DFT results

* AlNiMoTa [F-43m, #216]: PET-OMat-S (machine-learned potential) polycrystalline longitudinal elastic wave velocity v_l 5.235 km s⁻¹, speed of sound (shear waves, polycrystal) 2.626 km s⁻¹, θ_D from elastic constants 356.3 K